Compound  Space group  Method  Energy above hull [meV/atom]  Density [g/cm³]  Formation energy with spin-orbit coupling [eV/atom]
Fr₂K₄Zn₂O₅  C2/m  DFT-r2SCAN  0.0  4.84  -1.398